When Ti$_2$LaKO$_6$ (space group I-42m) (-0.8% equibiaxial strain in (001)) is calculated with PET-OMat-S (machine-learned potential), the atomic volume is 12.0 Å³/atom.
When BaSbBr (space group Fdd2) is calculated with AM05, the atomic volume is 38.4 Å³/atom.